First-principles data

We ran r2SCAN-L on the TaSn₂(0001) surface in P6₄22, no. 181 (7.4 Å thin film) and found that its density of states within about 0.2 eV of the Fermi energy is 1.124 states/eV per atom.

We ran LDA on the (0001) surface of Ta2W5 in R-3m (19.3 Å film) and found that its density of states within about 0.2 eV of the Fermi energy is 0.635 states/eV per atom.

When the Nb₁₁W(001) surface in Immm, no. 71 (9.8 Å thin film) is calculated with HSE06, the density of states within about 0.2 eV of the Fermi energy is 0.813 states/eV per atom.

We ran mBEEF on the (10-10) surface of Y3RhPd2Sn3 in P-62m (19.5 Å film) and found that its density of states within about 0.2 eV of the Fermi energy is 0.487 states/eV per atom.

We ran HSE06 on a (11-20) film of Pt2ZnGe2 (about 9 Å thick (on the ordered crystal's own axes), with Pd for the outermost Pt) and found that its density of states within about 0.2 eV of the Fermi energy is 0.243 states/eV per atom.

When the Ir₈Pd(100) surface in I4/mmm, no. 139 (8.1 Å thin film) is calculated with LDA, the density of states within about 0.2 eV of the Fermi energy is 1.295 states/eV per atom.

We ran r2SCAN+SOC on the SrPd₄Bi₂(100) surface in P4₂/mnm, no. 136 (12.3 Å thin film) (remark: doubtful) and found that its density of states within about 0.2 eV of the Fermi energy is 0.539 states/eV per atom.

We ran PBEsol on the BaRuIrAs₂(100) surface in I4̄m2, no. 119 (4.1 Å thin film) and found that its density of states within about 0.2 eV of the Fermi energy is 0.575 states/eV per atom.

We ran PBEsol on BaPt₂InSn in P2₁/m, no. 11 and found that its density of states within about 0.2 eV of the Fermi energy is 0.586 states/eV per atom, its Voigt–Reuss–Hill shear modulus is 18.48 GPa, its polycrystalline Young's modulus (Hill) is 51.88 GPa, its Voigt-Reuss-Hill Poisson ratio ν_VRH is 0.404, its longitudinal wave velocity of the polycrystalline aggregate is 3.281 km/s and its transverse sound velocity vt of the polycrystalline aggregate is 1.318 km/s.

We ran HSE06 on the CaMg₅Sn₆(010) surface in C2/m, no. 12 (14.3 Å thin film) and found that its density of states within about 0.2 eV of the Fermi energy is 0.368 states/eV per atom.

We ran OFR2 on the HfRuSi(100) surface in Pnma, no. 62 (15.9 Å thin film) and found that its density of states within about 0.2 eV of the Fermi energy is 0.575 states/eV per atom.

We ran r²SCAN on the V₃AsN(110) surface in Cmcm, no. 63 (5.9 Å thin film) and found that its density of states within about 0.2 eV of the Fermi energy is 0.754 states/eV per atom.